First-principles data

With r2SCAN meta-GGA, we obtain for YPd2Zn in Pmmn a bandwidth of hyperbolic dispersion of 0.00 eV and an average interband contribution to Im(ε) in the 800–2500 nm range of 37. With r2SCAN meta-GGA, we obtain for RhPd2In6 in P-3m1 a bandwidth of hyperbolic dispersion of 0.00 eV and an average interband contribution to Im(ε) in the 800–2500 nm range of 20.